DFT results

transition-state theory on r2SCAN+rVV10 gives the reaction [C4H9S]* + Ru(EtCp)(dmpd) → dmpd* + [C4H9S]Ru(EtCp) (Ru(EtCp)(dmpd) = (2,4-dimethylpentadienyl)(ethylcyclopentadienyl)ruthenium) at a full inhibitor layer of butanethiol (bound by BuSH → C4H9S* + ½ H2; 5.7 per nm²) on clean Ru(0001) (1.57 nm² supercell, gas pressure 10 Pa) (remark: not checked against measurements; from a constrained structure, not a true saddle; the final products' energy is unknown; with estimated vibrations) a lg(r_net / s⁻¹) per site, competing pathways excluded, T = 150 °C of -78.1, a lg(r_net / s⁻¹) per site, competing pathways excluded, T = 250 °C of -63.4 and a lg(r_net / s⁻¹) per site, competing pathways excluded, T = 350 °C of -53.3.
transition-state theory on optB88-vdW//r2SCAN+rVV10 gives the reaction HfCp(NMe2)3 → Hf(C5H5)(NMe2)2* + NMe2* (HfCp(NMe2)3 = (cyclopentadienyl)tris(dimethylamido)hafnium) at a full inhibitor layer of ethanol (bound by EtOH → C2H5O* + ½ H2; 4.7 per nm²), less one molecule per cell, on clean Cu(111) (1.48 nm² supercell, gas pressure 10 Pa) (remark: not checked against measurements; a product has no bond to the surface, and might desorb; an unconfirmed saddle; includes a rearrangement of the surface; the inhibitors move aside, over an unknown barrier; the product can fall back, so it assumes a further step that takes 1 s; with estimated vibrations) a lg(r_net / s⁻¹) per site, competing pathways excluded, T = 150 °C of -4.1, a lg(r_net / s⁻¹) per site, competing pathways excluded, T = 250 °C of -6.6 and a lg(r_net / s⁻¹) per site, competing pathways excluded, T = 350 °C of -8.3.
transition-state theory on optB88-vdW//r2SCAN+rVV10 predicts that the reaction O-[C3H9Si]* + HfCl4 → O-HfCl3* + [C3H9Si]Cl at a full inhibitor layer of (dimethylamino)trimethylsilane (bound by SiMe3(NMe2) + H* → SiC3H9* + C2H7N; 2.8 per nm²) on OH-covered Cu2O(100) (5.6 bridging OH per nm²), a model for native Cu oxide (1.43 nm² supercell, gas pressure 10 Pa) (remark: not checked against measurements; other bonds change too; with estimated vibrations) has a lg(r_net / s⁻¹) per site, competing pathways excluded, T = 150 °C of -24.0, a lg(r_net / s⁻¹) per site, competing pathways excluded, T = 250 °C of -19.7 and a lg(r_net / s⁻¹) per site, competing pathways excluded, T = 350 °C of -16.8.
transition-state theory on HSE06-D3(BJ)//r2SCAN+rVV10 predicts that the reaction [C5H7O2]* + HfCp(NMe2)3 → NMe2* + [C5H7O2]Hf(C5H5)(NMe2)2 (HfCp(NMe2)3 = (cyclopentadienyl)tris(dimethylamido)hafnium) at a full inhibitor layer of acetylacetone (enol) (bound by Hacac + NH2* → C5H7O2* + NH3; 3.4 per nm²), less one molecule per cell, on amorphous Si3N4 with surface densities of 4.3 NH2 and 4.3 NH per nm² (1.16 nm² supercell, gas pressure 10 Pa) (remark: not checked against measurements; from a constrained structure, not a true saddle; its edge-sharing tetrahedra may be unusually reactive; one patch of a glass that a learned potential made; the final products' energy is unknown; the slab has a lower form; with estimated vibrations) has a lg(r_net / s⁻¹) per site, competing pathways excluded, T = 150 °C of -49.0, a lg(r_net / s⁻¹) per site, competing pathways excluded, T = 250 °C of -40.4 and a lg(r_net / s⁻¹) per site, competing pathways excluded, T = 350 °C of -34.6.